Computed values

| compound | system | method | remark | core-level Co 2p3/2 binding energy (from the Fermi level, calibrated to one measured line) [eV] |
|---|---|---|---|---|
| Co(0001) (clean surface) | surface Co atom (bonded to 9 Co, and to C of the adsorbate; 0.1 Å above the adsorbate-free surface's top heavy atom; one of 5 alike) beside the adsorbed product of the step ZnEt* → Zn* + Et* (earlier: ZnEt2 dissociates at its bond to Et), areal coverage of 1.19 per square nanometer | RPBE ΔSCF on r2SCAN+rVV10 geometries | its lab check passed, but had no case like this; its calibration, in a metal, may not carry over; the product may have lower forms; about the mean of a spin-split line | 778.14 |